| Compound | Space group | System | Method | Result |
|---|---|---|---|---|
| BaCu2PAs | I4mm | (100) surface plane, 6.1 Å thick | WC | calculated Eg 0.00 eV |
| ordered InP0.5Sb0.5 | R3m | (11-20) surface plane, 6.6 Å thick | DFT (PBEsol) | ionization potential (IP) 4.87 eV |